First-principles data

formula	system	theory	remark	segregation energy from the sixth atomic layer to the top atomic layer, negative if favourable [eV]	total-energy difference E_2nd layer − E_6th layer [eV]	segregation energy from the sixth atomic layer to the third atomic layer, negative if favourable [eV]	energy of the atom in the fourth layer relative to the sixth layer [eV]
adsorbate-free InSb(110)	neutral As atom on Sb's site, surface cell area 1.80 nm²	HSE06-D3(BJ)//r2SCAN+rVV10	r2SCAN+rVV10 missed its lab check	0.06	-0.04	0.04	0.00